Computed values

baddeleyite-type HfO$_{2}$, Tc on the Hf site, net spin moment: 2 μB for charge -1, 1 μB for charge -2 / DFT-HSE06 / trap level Et − Ev (-1/-2) 4.90 eV / trap depth Ec − Et (-1/-2) 0.82 eV